Nb₁₀Ga₆C (space group P3̄1m)
functional: HSE06 hybrid DFT
density of electronic states g(E) within roughly 0.4 eV on either side of the Fermi level: 0.431 states/eV per atom

PbMn2Br6 (space group C2/m), sheet, 2 layers
functional: HISS
remark: doubtful
directionally averaged hole effective mass (harmonic mean): 2.156 mₑ